Relaxed structures from a DFT study of the aqueous equilibrium [As(H3SiO4)(OH)2] ⇌ [As(H2SiO4)(OH)2]⁻ + H⁺; ligand, in any protonation state: silicate

They can include metastable forms and fragments. Learned potentials proposed many of the starting structures.

A dissolved species (1 As, 4 H, 6 O and 1 Si atoms, charge -1, singlet), relaxed in B3LYP-D4 in a continuum of water:
12
pbc="F F F"
As 1.706 1.243 0.349
O 1.141 -0.555 0.082
Si -0.396 -0.889 -0.363
O -0.753 0.033 -1.675
O -0.665 -2.468 -0.7
O -1.401 -0.587 0.908
O 0.924 1.969 -0.981
O 0.353 1.592 1.615
H -0.331 -2.823 -1.537
H -0.202 0.873 -1.61
H 0.708 1.42 2.504
H -1.082 0.192 1.408

A dissolved species (1 As, 4 H, 6 O and 1 Si atoms, charge -1, singlet), relaxed in B3LYP-D4 in a continuum of water:
12
pbc="F F F"
As 1.524 -1.359 0.376
O -2.649 -0.361 -0.308
Si -1.121 0.261 -0.135
O -0.206 -0.913 0.636
O -0.394 0.721 -1.462
O -1.449 1.449 0.979
O 2.129 0.205 1.141
O 1.649 -0.868 -1.349
H -2.763 -1.018 -1.009
H -0.689 1.972 1.275
H 3.063 0.096 1.386
H 0.906 -0.185 -1.529

A dissolved species (1 As, 4 H, 6 O and 1 Si atoms, charge -1, singlet), relaxed in B3LYP-D4 in a continuum of water:
12
pbc="F F F"
As 0.524 0.116 -2.089
O -1.292 -0.241 1.024
Si 0.357 -0.258 0.958
O 0.806 -0.873 -0.489
O 1.005 1.241 1.109
O 0.904 -1.11 2.244
O -1.332 0.28 -1.791
O 0.95 1.666 -1.521
H 1.074 1.625 0.184
H -1.662 -0.057 0.134
H 0.45 -1.934 2.477
H -1.786 -0.453 -2.24

A dissolved species (1 As, 4 H, 6 O and 1 Si atoms, charge -1, singlet), relaxed in B3LYP-D4 in a continuum of water:
12
pbc="F F F"
As -1.74 0.701 1.066
O -0.188 1.337 0.192
Si 0.814 0.308 -0.594
O 1.948 1.062 -1.502
O 1.704 -0.536 0.504
O -0.112 -0.666 -1.537
O -0.68 -0.511 2.07
O -2.34 -0.362 -0.129
H 1.667 1.478 -2.331
H 1.134 -0.764 1.269
H -1.042 -0.697 -1.152
H -1.166 -1.35 2.144

A dissolved species with 12 outer waters (1 As, 28 H, 18 O and 1 Si atoms, charge -1, singlet), relaxed in B3LYP-D4 in a continuum of water:
48
pbc="F F F"
As 2.12 1.303 0.106
O 0.912 -0.169 0.066
Si 0.02 -0.789 -1.15
O 0.336 0.085 -2.511
O 0.44 -2.36 -1.33
O -1.583 -0.769 -0.823
O 1.532 2.13 -1.285
O 1.164 2.205 1.393
H 0.146 -2.847 -2.151
H 0.812 0.933 -2.277
H 1.464 1.863 2.272
H -2.007 0.137 -0.7
O 1.128 -1.456 2.45
H 0.929 -2.385 2.213
H 1.079 -0.987 1.58
O -1.478 1.785 2.082
H -1.493 0.87 2.465
H -0.551 1.918 1.769
O 0.305 -1.165 -4.95
H 0.379 -0.632 -4.121
H 1.194 -1.157 -5.336
O -0.795 3.379 -1.536
H -0.889 3.497 -2.493
H 0.087 2.919 -1.417
O -1.482 -0.729 3.154
H -1.928 -1.339 2.52
H -0.532 -0.959 3.035
O -0.309 -3.489 -3.634
H -0.065 -2.729 -4.221
H 0.268 -4.219 -3.905
O 0.162 -3.749 1.083
H 0.331 -3.393 0.181
H 0.368 -4.695 1.036
O 1.794 0.939 3.789
H 2.725 0.968 4.057
H 1.648 0.019 3.485
O -2.393 -2.505 1.204
H -2.198 -1.901 0.451
H -1.6 -3.081 1.238
O -1.752 3.574 4.155
H -1.108 3.291 4.821
H -1.652 2.919 3.421
O -2.59 1.633 -0.41
H -1.997 2.264 -0.889
H -2.294 1.716 0.531
O 3.328 2.725 -3.186
H 3.349 1.948 -3.765
H 2.678 2.485 -2.468

A dissolved species with 12 outer waters (1 As, 28 H, 18 O and 1 Si atoms, charge -1, singlet), relaxed in B3LYP-D4 in a continuum of water:
48
pbc="F F F"
As 1.277 -0.971 0.307
O -2.704 -0.099 -1.281
Si -1.22 0.544 -1.027
O -0.448 -0.411 0.113
O -0.257 0.662 -2.296
O -1.574 1.988 -0.298
O 1.949 0.553 1.042
O 1.829 -0.554 -1.366
H -2.709 -1.027 -1.643
H -0.759 2.475 -0.011
H 1.763 0.553 2.018
H 1.072 -0.044 -1.835
O 1.13 0.701 3.633
H 0.578 1.519 3.483
H 1.764 0.933 4.328
O -0.327 2.885 3.018
H 0.051 3.13 2.152
H -1.233 2.557 2.799
O 1.922 -2.735 -3.035
H 1.998 -1.977 -2.406
H 2.673 -2.637 -3.639
O -0.487 -1.542 -3.904
H -0.408 -0.702 -3.379
H 0.351 -2.018 -3.714
O 0.882 3.001 0.347
H 1.108 3.133 -0.606
H 1.32 2.145 0.577
O -1.349 -3.887 -0.079
H -1.802 -4.72 0.119
H -1.547 -3.295 0.691
O -1.87 -1.99 1.837
H -1.307 -1.95 2.644
H -1.449 -1.336 1.234
O -0.163 -1.709 4.02
H 0.267 -0.826 3.924
H -0.627 -1.669 4.87
O 1.347 2.863 -2.38
H 2.232 2.446 -2.295
H 0.725 2.088 -2.413
O -2.463 -2.597 -2.283
H -1.729 -2.348 -2.897
H -2.041 -3.088 -1.54
O -2.752 1.857 2.176
H -3.51 2.458 2.225
H -2.452 1.894 1.236
O 3.727 1.386 -1.854
H 4.086 1.718 -1.018
H 3.135 0.641 -1.594
